Computed values

Nb₂VN₃ (No. 8), under uniaxial strain of +2.4% in the [100] direction by TPSS → N(E) within ~0.4 eV of EF 0.284 states/eV per atom
Mg2Ge (Pnma) by LAK → N(E) within ~0.4 eV of EF 0.159 states/eV per atom, relative energy vs. the Fm-3m polymorph 96.69 meV atom⁻¹
plutonium dodecaboride (No. 225), +3% strain along the [001] axis, no transverse cell relaxation by PBEsol+SOC → N(E) within ~0.4 eV of EF 0.275 states/eV per atom, largest on-site spin moment 3.830 μB, maximum absolute site-resolved orbital moment m_orb 1.554 μB
TiHf₂VO₈ (No. 21), +2% (100) biaxial strain by DFT-PBEsol → N(E) within ~0.4 eV of EF 0.285 states/eV per atom, spin polarisation of the electronic states near the Fermi level 90.97 %, largest on-site spin moment 0.816 μB, elastic strain energy 5.966 meV atom⁻¹, average in-plane stress (tensile positive) 3.886 GPa
Zr₄Pt₇Ge₆ (No. 229), 2.5 GPa by DFT-PBEsol → N(E) within ~0.4 eV of EF 0.723 states/eV per atom
Mo₃Co₄Ni₅ (No. 123), -2.25% strain along the [110] axis, no transverse cell relaxation by WC → N(E) within ~0.4 eV of EF 1.256 states/eV per atom
L12 ScPd₃ by DFT-r2SCAN → N(E) within ~0.4 eV of EF 0.635 states/eV per atom
Hf₄VS₈Te₂ (No. 156) by optB86b-vdW → N(E) within ~0.4 eV of EF 0.329 states/eV per atom, spin polarisation of the electronic states near the Fermi level 39.89 %, largest on-site spin moment 1.340 μB
Ir₆LiAl₅ (No. 65), under uniaxial strain of +1.5% in the [001] direction by WC → N(E) within ~0.4 eV of EF 0.206 states/eV per atom
Co₄RhNiAl₆ (No. 44), +1% strain along the [001] axis, no transverse cell relaxation by DFT-HSE06 → N(E) within ~0.4 eV of EF 0.277 states/eV per atom, spin polarisation of the electronic states near the Fermi level 6.30 %, largest on-site spin moment 1.265 μB
Hf₃NbAl₁₂ (No. 229) by DFT-HSE06 → N(E) within ~0.4 eV of EF 0.415 states/eV per atom
ZrB12 (Fm-3m), -1% biaxial strain in the (001) plane by DFT (LDA) → N(E) within ~0.4 eV of EF 0.101 states/eV per atom
V6WPd (Cmmm) by DFT-HSE06 → N(E) within ~0.4 eV of EF 0.615 states/eV per atom
AgSb₂Br₁₂ (No. 2) by DFT (LDA) → N(E) within ~0.4 eV of EF 0.601 states/eV per atom
Nb₂Sn₃SSe₉ (No. 156), +1.5% (0001) biaxial strain by SG4 → N(E) within ~0.4 eV of EF 0.324 states/eV per atom
Mn₃STe₂ (No. 156), same cell size and shape as Zn₃STe₂ by DFT-PBEsol → N(E) within ~0.4 eV of EF 0.881 states/eV per atom, spin polarisation of the electronic states near the Fermi level -49.43 %, largest on-site spin moment 4.217 μB
MgCd₂Sc₆In₃ (No. 12) by DFT-HSE06 → N(E) within ~0.4 eV of EF 0.562 states/eV per atom
Ti₃TaC₃ (No. 63), +0.8% (010) biaxial strain by DFT-PBEsol → N(E) within ~0.4 eV of EF 0.368 states/eV per atom, elastic strain energy 2.315 meV atom⁻¹, average in-plane stress (tensile positive) 3.994 GPa
SrRuO3 (Pnma), +0.75% shear strain between [100] and [010] by TM → N(E) within ~0.4 eV of EF 0.860 states/eV per atom
Zr3Pd4P4 (I-42m) by DFT-r2SCAN → N(E) within ~0.4 eV of EF 0.272 states/eV per atom
Ag₂Sb₂MnSe₆ (No. 15) by DFT-PBEsol → N(E) within ~0.4 eV of EF 0.309 states/eV per atom, spin polarisation of the electronic states near the Fermi level 37.68 %, largest on-site spin moment 3.260 μB, energy relative to the ordered C2/m structure -0.387 meV atom⁻¹
Ru4CoPtAl6 (P4/mmm) by AM05 → N(E) within ~0.4 eV of EF 0.613 states/eV per atom
ScMn2Al5 (I4/mmm), +0.8% biaxial strain in the (001) plane by DFT-r2SCAN → N(E) within ~0.4 eV of EF 0.390 states/eV per atom, largest on-site spin moment 3.181 μB, elastic strain energy 1.086 meV atom⁻¹, average in-plane stress (tensile positive) 1.387 GPa
TaMn2In (P4/mmm), spins alternating (001) planes by DFT-PBEsol → N(E) within ~0.4 eV of EF 1.555 states/eV per atom, largest on-site spin moment 0.000 μB, total energy relative to the ferromagnetically initialized calculation 118.4 meV per Mn atom